Simulation summary

| Crystal | Space group | Method | Volume per atom [Å³ per atom] |
|---|---|---|---|
| Ca2Ag5Zn5 | Pmmm | r2SCAN+rVV10 | 18.5 |
| Cs3P2 | C2/c | r2SCAN+rVV10 | 37.3 |
| Hf2TiC2 | C2/m | r²SCAN | 14.0 |
| La28Pd11Ga | Cm | r²SCAN | 31.0 |